Computed values

[GGA-PBE] ordered ZnS0.5Se0.5 (P-4m2), ε_biax = +0.5% in the (001) plane: lowest zone-center optical phonon frequency (negative if imaginary) = 81.09 cm-1
[r²SCAN] PtS, sheet: lowest zone-center optical phonon frequency (negative if imaginary) = 117.6 cm-1